First-principles data

When SrInGe (Pnma) (under uniaxial strain of +2% in the [100] direction) is calculated with DFT-PBEsol, the electronic density of states near the Fermi level (within about 0.4 eV) is 0.352 states/eV per atom, the elastic strain energy is 2.144 meV per atom and the uniaxial stress (tension positive) is 1.424 GPa.

When Zr₃Ni₂₀B₆ (Fm3̄m) is calculated with DFT-PBE, the formation energy per atom is -0.43 eV per atom.

When ordered In₁.₅Ga₀.₅O₃ (R32) (biaxially strained by +1.5% in the (101̄0) plane) is calculated with PET-OMat-S (machine-learned potential), the cell volume per atom is 12.7 Å3/atom.

We ran DFT-PBEsol on In3AlP4 (Pm) (on the lattice of In3AlAs4) and found that its electron band mass is 0.05 m₀.